Computed values

Task: estimate the r2SCAN result for sodium incorporated on the rubidium sublattice (Na_Rb) in RbKPdBr₄ in Pmmm, orthorhombic (on 1 of 8 sublattice sites).
Answer: substitutional energy 0.8 eV

Task: estimate the SOGGA11 result for Sn substituting for W in WGe2 in I4/mmm (1 in 9).
Answer: substitutional energy 2.9 eV